First-principles data

Task: estimate the r2SCAN with semicore states result for an In atom (bonded to 5 O at 2.08 to 2.23 Å) in amorphous InZnO_x (In/Zn = 1/1) (non-defective cell, melt-quench realization 5) (remark: such values missed their lab check, which had only other elements; a learned potential made the glass; the sign means little, as η is near 1).
Answer: quadrupole coupling C_Q of ¹¹⁵In 110 MHz

Task: estimate the r2SCAN+rVV10 result for Sn-substituted Pca2₁ HfO2, 6.25% of cation sites (lattice-matched to the polar phase's (001) plane under +2% biaxial strain, own minimum-energy orientation, cation disorder from a single Hf30Sn2O64 SQS).
Answer: volume per cation site 33.90 Å³ and mean in-plane stress (positive if tensile) 5.7 GPa

Q: What does binary-encounter-Bethe (BEB) theory on G0W0 levels//ωB97X-D3(BJ) give for gaseous V(O)Me (name: methyloxovanadium) (remark: not checked against measurements)?
A: The total electron-impact ionization cross section at 10 eV is 0.215 Å², the total electron-impact ionization cross section at 12 eV is 0.653 Å², the total electron-impact ionization cross section at 15 eV is 1.93 Å², the total electron-impact ionization cross section at 20 eV is 4.01 Å², the total electron-impact ionization cross section at 30 eV is 6.73 Å² and the total electron-impact ionization cross section at 50 eV is 8.91 Å².

Q: What does harmonic transition-state theory on RPBE//rev-vdW-DF2 give for the reaction Ru(CO)5* → Ru(CO)4* + CO* on Ru(0001) precovered with 5.0 O per nm² (1.59 nm² cell) (remark: a ligand is bound by another atom than usual; an adsorbed state may be short-lived; may be too fast, as any rise to the separated fragments isn't counted)?
A: The log10 of the forward rate constant in s⁻¹ (200 °C) is 13.0, the log10 of the forward rate constant in s⁻¹ (300 °C) is 13.0 and the log10 of the forward rate constant in s⁻¹ (400 °C) is 13.0.

Q: What does r2SCAN with half a core hole give for an O atom (neighbours Zn at 1.93 Å (which has 3 O), Zn at 1.94 Å (4 O), Zn at 1.95 Å (4 O), Zn at 2.15 Å (4 O)) in amorphous GaZnO_x (Ga/Zn = 1/5) (pristine, quenched model 5, 1 eV broadening, energies calibrated against the measured ZnO peak) (remark: not checked against measurements; a learned potential made the glass)?
A: The peak cross-section of the O K-edge absorption (1st of 3 peaks) is 1.04 Mb, the peak cross-section of the O K-edge absorption (2nd of 3 peaks) is 0.96 Mb and the peak cross-section of the O K-edge absorption (3rd of 3 peaks) is 0.73 Mb.

Task: estimate the r2SCAN meta-GGA result for the Al-vacancy pair (Al_Ga–V_Ga) in GaN (N↑ − N↓ equivalent to 1 μB at q = -2 and 0 μB at q = -3) (remark: such values missed their lab check).
Answer: relaxation energy (charge -2, from the geometry of charge -3) 0.32 eV, Huang Rhys factor (charge -2, from the geometry of charge -3) 6.9, effective phonon energy (charge -2, along the -2/-3 configuration coordinate) 34 meV, relaxation energy (charge -3, from the geometry of charge -2) 0.51 eV, Huang Rhys factor (charge -3, from the geometry of charge -2) 10 and effective phonon energy (charge -3, along the -2/-3 configuration coordinate) 41 meV

Task: estimate the DD-PBE0 on HSE06 geometries result for Ca on Al's site next to interstitial H in α-Al2O3 in R-3c (charge +1, spin 1/2, about C1 symmetry, nucleus: Al with 6 O at 1.79 to 2.24 Å, 2.24 Å from the atom with the most spin).
Answer: quadrupole coupling eQVzz/h of ²⁷Al -7.76 MHz and net spin on the atom (in its Voronoi cell) -0.008 electrons

Q: What does RPBE at r2SCAN's lattice give for N on O's site in cubic Sc2O3 in Ia-3 (charge +2, C1 symmetry)?
A: The bond length N-O (at the defect) is 1.385 Å.